Simulation summary

compound, symmetry, system, method, remark, result
Li2PtIn, F-43m, -, vdW-DF-cx, -, density of states within about 0.2 eV of the Fermi energy 0.358 states/eV per atom; mean Fermi velocity ⟨vF⟩ 8.728 10⁵ m/s; G_VRH 25.11 GPa; E_VRH 68.09 GPa; elastic stiffness coefficient c11 90.30 GPa; elastic stiffness coefficient c12 72.83 GPa
CeCu2Si2, "I4/mmm, no. 139", 12 GPa, r²SCAN, doubtful, density of states within about 0.2 eV of the Fermi energy 0.740 states/eV per atom
WCo5PtAl, "Amm2, no. 38", -, rSCAN, -, density of states within about 0.2 eV of the Fermi energy 0.778 states/eV per atom; spin polarization around the Fermi energy -42.83 %; maximum local spin moment 1.314 μ_B
Ge3Si3C4, "Imm2, no. 44", under +1.5% shear between [010] and [100], GGA-PBEsol, -, density of states within about 0.2 eV of the Fermi energy 0.137 states/eV per atom; total energy per atom referenced to zero strain 0.605 meV atom⁻¹; shearing stress 1.018 GPa
MoPSb, "Cmc2_1, no. 36", "under biaxial strain of -2.4% in the (100) plane, other dimensions fixed", LDA, -, density of states within about 0.2 eV of the Fermi energy 0.233 states/eV per atom
Ta2CrOs, "P4/mmm, no. 123", -, vdW-DF, -, density of states within about 0.2 eV of the Fermi energy 0.361 states/eV per atom; mean Fermi velocity ⟨vF⟩ 3.839 10⁵ m/s
TiOsFeAl, "F-43m, no. 216", "under biaxial strain of +3.6% in the (001) plane, other dimensions fixed", HSE06, -, density of states within about 0.2 eV of the Fermi energy 0.265 states/eV per atom; spin polarization around the Fermi energy 54.96 %; maximum local spin moment 3.209 μ_B
In2Sb2Se3Te3, "Imm2, no. 44", -, HSE06, -, density of states within about 0.2 eV of the Fermi energy 0.367 states/eV per atom
La2Li3AlGe4, P-4m2, -, GGA-PBEsol, -, density of states within about 0.2 eV of the Fermi energy 0.117 states/eV per atom
Ni3N2, R-3c, -, GGA-PBEsol, -, density of states within about 0.2 eV of the Fermi energy 1.108 states/eV per atom
PdNi2AuIn2, "Cmmm, no. 65", -, LAK, -, density of states within about 0.2 eV of the Fermi energy 0.562 states/eV per atom
Cu6Pb, "R-3m, no. 166", -, SCAN, -, density of states within about 0.2 eV of the Fermi energy 0.293 states/eV per atom